DFT results

compound & space group & functional & result \\
\hline
CrCo$_{2}$GaC & P4/mmm & r2SCAN meta-GGA & Cr 3d PDOS per atom integrated over occupied states 5.2; E$_{F}$-referenced center of mass of the occupied Cr 3d partial DOS -2.61 eV; Co 3d PDOS per atom integrated over occupied states 7.7; E$_{F}$-referenced center of mass of the occupied Co 3d partial DOS -2.38 eV; Ga 4s PDOS per atom integrated over occupied states 1.2; E$_{F}$-referenced center of mass of the occupied Ga 4s partial DOS -7.75 eV \\
La3Sc2Sn3 & P63/mcm & r2SCAN meta-GGA & La 5d PDOS per atom integrated over occupied states 2.2; E$_{F}$-referenced center of mass of the occupied La 5d partial DOS -1.62 eV; La 4f PDOS per atom integrated over occupied states 0.1; E$_{F}$-referenced center of mass of the occupied La 4f partial DOS -1.27 eV; Sc 3d PDOS per atom integrated over occupied states 1.7; E$_{F}$-referenced center of mass of the occupied Sc 3d partial DOS -1.23 eV \\
Li$_{2}$ZrSnSe$_{4}$ & P2/m & r2SCAN meta-GGA & Zr 4d PDOS per atom integrated over occupied states 2.6; Sn 5s PDOS per atom integrated over occupied states 1.8; E$_{F}$-referenced center of mass of the occupied Sn 5s partial DOS -5.88 eV; Sn 5p PDOS per atom integrated over occupied states 1.7; Se 4p PDOS per atom integrated over occupied states 4.8; E$_{F}$-referenced center of mass of the occupied Se 4p partial DOS -3.42 eV \\
Cs$_{2}$Ba(O$_{2}$)$_{2}$ & I-42d & r2SCAN meta-GGA & Cs 5p PDOS per atom integrated over occupied states 5.9; occupied Cs 5p band center relative to the valence band maximum -8.36 eV; Ba 5p PDOS per atom integrated over occupied states 5.9; occupied Ba 5p band center relative to the valence band maximum -11.27 eV; O 2p PDOS per atom integrated over occupied states 4.7; occupied O 2p band center relative to the valence band maximum -2.59 eV \\
Ni$_{2}$CuBi$_{4}$ & Cmcm & r2SCAN+rVV10 & Ni 3d PDOS per atom integrated over occupied states 8.9; E$_{F}$-referenced center of mass of the occupied Ni 3d partial DOS -2.13 eV; Cu 3d PDOS per atom integrated over occupied states 9.8; E$_{F}$-referenced center of mass of the occupied Cu 3d partial DOS -2.81 eV; Bi 6s PDOS per atom integrated over occupied states 1.9; E$_{F}$-referenced center of mass of the occupied Bi 6s partial DOS -11.09 eV \\
LiLa$_{2}$ScS$_{5}$ & Cmc2$_{1}$ & r2SCAN meta-GGA & La 5d PDOS per atom integrated over occupied states 1.7; La 4f PDOS per atom integrated over occupied states 0.2; occupied La 4f band center relative to the valence band maximum -1.66 eV; Sc 3d PDOS per atom integrated over occupied states 1.6; S 3p PDOS per atom integrated over occupied states 4.8; occupied S 3p band center relative to the valence band maximum -2.08 eV \\
Ta$_{4}$Ni$_{2}$N & Fd-3m & r2SCAN meta-GGA & Ta 5d PDOS per atom integrated over occupied states 3.9; E$_{F}$-referenced center of mass of the occupied Ta 5d partial DOS -2.59 eV; Ni 3d PDOS per atom integrated over occupied states 8.8; E$_{F}$-referenced center of mass of the occupied Ni 3d partial DOS -2.31 eV; N 2p PDOS per atom integrated over occupied states 4.1; E$_{F}$-referenced center of mass of the occupied N 2p partial DOS -6.49 eV \\
MnGa2S4 & Pm & r2SCAN meta-GGA & Mn 3d PDOS per atom integrated over occupied states 5.3; occupied Mn 3d band center relative to the valence band maximum -3.20 eV; Ga 4s PDOS per atom integrated over occupied states 1.0; occupied Ga 4s band center relative to the valence band maximum -8.14 eV; Ga 4p PDOS per atom integrated over occupied states 1.7; S 3p PDOS per atom integrated over occupied states 4.7 \\
ZnVSiO$_{5}$ & P-1 & r2SCAN+U & O 2p PDOS per atom integrated over occupied states 5.1; occupied O 2p band center relative to the valence band maximum -3.87 eV \\
LaAu2Si & Cmcm & r2SCAN meta-GGA & La 5d PDOS per atom integrated over occupied states 2.3; E$_{F}$-referenced center of mass of the occupied La 5d partial DOS -2.94 eV; La 4f PDOS per atom integrated over occupied states 0.2; E$_{F}$-referenced center of mass of the occupied La 4f partial DOS -2.30 eV; Au 5d PDOS per atom integrated over occupied states 9.5; E$_{F}$-referenced center of mass of the occupied Au 5d partial DOS -5.01 eV \\
La$_{4}$ScAg$_{3}$ & Pmmm & r2SCAN meta-GGA & La 5d PDOS per atom integrated over occupied states 2.4; E$_{F}$-referenced center of mass of the occupied La 5d partial DOS -1.42 eV; La 4f PDOS per atom integrated over occupied states 0.1; E$_{F}$-referenced center of mass of the occupied La 4f partial DOS -1.26 eV; Sc 3d PDOS per atom integrated over occupied states 1.6; E$_{F}$-referenced center of mass of the occupied Sc 3d partial DOS -0.82 eV \\
PbYCuSe2S & Cmcm & r2SCAN meta-GGA & Pb 6s PDOS per atom integrated over occupied states 2.0; occupied Pb 6s band center relative to the valence band maximum -7.65 eV; Pb 6p PDOS per atom integrated over occupied states 1.4; Y 4d PDOS per atom integrated over occupied states 1.9; Cu 3d PDOS per atom integrated over occupied states 9.7; occupied Cu 3d band center relative to the valence band maximum -1.79 eV \\
Cs$_{4}$CeY$_{3}$Se$_{8}$ & R-3m & r2SCAN+rVV10 & Cs 5p PDOS per atom integrated over occupied states 6.0; occupied Cs 5p band center relative to the valence band maximum -9.67 eV; Ce 5d PDOS per atom integrated over occupied states 1.7; Ce 4f PDOS per atom integrated over occupied states 1.2; occupied Ce 4f band center relative to the valence band maximum -0.22 eV; Y 4d PDOS per atom integrated over occupied states 1.7 \\
Ti$_{9}$In$_{3}$C$_{2}$ & P-3m1 & r2SCAN meta-GGA & C 2p PDOS per atom integrated over occupied states 3.4; E$_{F}$-referenced center of mass of the occupied C 2p partial DOS -3.72 eV \\
NaTa(AsO4)2 & C2/m & r2SCAN meta-GGA & Ta 5d PDOS per atom integrated over occupied states 2.3; occupied Ta 5d band center relative to the valence band maximum -4.81 eV; As 4s PDOS per atom integrated over occupied states 0.5; occupied As 4s band center relative to the valence band maximum -9.06 eV; As 4p PDOS per atom integrated over occupied states 1.2; occupied As 4p band center relative to the valence band maximum -5.12 eV \\
BaInCr2O8 & P-3 & r2SCAN+U & Cr 3d PDOS per atom integrated over occupied states 3.9; E$_{F}$-referenced center of mass of the occupied Cr 3d partial DOS -5.75 eV; O 2p PDOS per atom integrated over occupied states 4.8; E$_{F}$-referenced center of mass of the occupied O 2p partial DOS -4.48 eV \\
Ca$_{2}$Rh$_{3}$PdGa$_{4}$ & P-4m2 & r2SCAN meta-GGA & Ga 4p PDOS per atom integrated over occupied states 2.2; E$_{F}$-referenced center of mass of the occupied Ga 4p partial DOS -3.06 eV \\
Ti$_{3}$MoZn$_{2}$ & Cmmm & r2SCAN meta-GGA & Ti 3d PDOS per atom integrated over occupied states 3.0; E$_{F}$-referenced center of mass of the occupied Ti 3d partial DOS -1.45 eV; Mo 4d PDOS per atom integrated over occupied states 5.7; E$_{F}$-referenced center of mass of the occupied Mo 4d partial DOS -1.78 eV; Zn 3d PDOS per atom integrated over occupied states 9.9; E$_{F}$-referenced center of mass of the occupied Zn 3d partial DOS -7.12 eV \\
K$_{3}$Cu$_{2}$Br$_{7}$ & I4/mmm & r2SCAN+U+rVV10 & K 3p PDOS per atom integrated over occupied states 6.0; E$_{F}$-referenced center of mass of the occupied K 3p partial DOS -12.63 eV; Cu 3d PDOS per atom integrated over occupied states 9.6; E$_{F}$-referenced center of mass of the occupied Cu 3d partial DOS -3.08 eV; Br 4p PDOS per atom integrated over occupied states 5.6; E$_{F}$-referenced center of mass of the occupied Br 4p partial DOS -2.00 eV \\
PdCu$_{6}$Sn & P-6m2 & r2SCAN meta-GGA & Sn 5p PDOS per atom integrated over occupied states 3.3; E$_{F}$-referenced center of mass of the occupied Sn 5p partial DOS -4.33 eV \\
KThSb$_{2}$Se$_{6}$ & P2$_{1}$/c & r2SCAN+rVV10 & K 3p PDOS per atom integrated over occupied states 6.0; occupied K 3p band center relative to the valence band maximum -13.96 eV; Th 6d PDOS per atom integrated over occupied states 2.3; Th 5f PDOS per atom integrated over occupied states 0.6; occupied Th 5f band center relative to the valence band maximum -2.06 eV; Sb 5s PDOS per atom integrated over occupied states 1.9 \\
Y$_{2}$Rh$_{2}$In & C2/c & r2SCAN meta-GGA & Y 4d PDOS per atom integrated over occupied states 1.9; E$_{F}$-referenced center of mass of the occupied Y 4d partial DOS -2.32 eV; Rh 4d PDOS per atom integrated over occupied states 8.4; E$_{F}$-referenced center of mass of the occupied Rh 4d partial DOS -2.40 eV; In 5s PDOS per atom integrated over occupied states 1.2; E$_{F}$-referenced center of mass of the occupied In 5s partial DOS -6.25 eV \\
TiAu2Zn3 & C2/m & r2SCAN meta-GGA & Ti 3d PDOS per atom integrated over occupied states 3.2; E$_{F}$-referenced center of mass of the occupied Ti 3d partial DOS -1.77 eV; Au 5d PDOS per atom integrated over occupied states 9.7; E$_{F}$-referenced center of mass of the occupied Au 5d partial DOS -5.41 eV; Zn 3d PDOS per atom integrated over occupied states 10; E$_{F}$-referenced center of mass of the occupied Zn 3d partial DOS -7.67 eV \\
C$_{11}$H$_{11}$ClN$_{2}$O$_{4}$ & P2$_{1}$ & r2SCAN+rVV10 & C 2p PDOS per atom integrated over occupied states 2.6; occupied C 2p band center relative to the valence band maximum -5.26 eV; H 1s PDOS per atom integrated over occupied states 0.6; occupied H 1s band center relative to the valence band maximum -6.36 eV; O 2p PDOS per atom integrated over occupied states 4.6; occupied O 2p band center relative to the valence band maximum -3.40 eV \\